| Crystal | Space group | Functional | Remark | Energy ħω_pl of the lowest plasma resonance (highest-conductivity or mean polarisation) [eV] |
|---|---|---|---|---|
| TaFeGe | Pnma, #62 | r²SCAN, for the best-conducting or the mean polarisation | above a zero of ε1 at 0.45 eV that is too damped to count | 20.64 |
| TaV4Sb4 | I4/m, #87 | r²SCAN+rVV10, for the best-conducting or the mean polarisation | above a zero of ε1 at 0.20 eV that is too damped to count | 18.48 |
| CsPd2Sb | Pmmn, #59 | r²SCAN+rVV10, for the best-conducting or the mean polarisation | above a zero of ε1 at 1.54 eV that is too damped to count | 3.43 |
| Th7Te12 | P-6, #174 | r²SCAN+rVV10, for the best-conducting or the mean polarisation | above a zero of ε1 at 0.43 eV that is too damped to count | 16.21 |